According to r²SCAN+rVV10, amorphous Si0.39Te0.61 (remark: a learned potential made the glass) has an electronic dielectric constant of 8.99 and a static dielectric constant of 12.1.
At the r²SCAN+rVV10 level, amorphous silicon boron oxynitride (B/(Si+B) = 0.13, N/(N+O) = 0.28) (remark: a learned potential made the glass) shows a density of 2.400 g/cm³, a Young's modulus of 98.170 GPa, a mean coordination of the cations of 3.858, a mean bond length of 1.639 Å and a formation energy of -2.281 eV/atom.